Computed values

1. IrO2(110)/1L TiS3 junction: r²SCAN+rVV10 (remark: the sheet didn't stay whole) W_ad (unrelaxed) 1.27 J/m2, interface distance d 1.99 angstrom, WF of the contact 6.00 eV, shift of the vacuum level caused by the 2D overlayer -1.15 eV
2. NiTe2/1L MoSe2 junction: r²SCAN+rVV10 W_ad (unrelaxed) 0.300 J/m2, interface distance d 3.52 angstrom, WF of the contact 4.67 eV, shift of the vacuum level caused by the 2D overlayer -0.0356 eV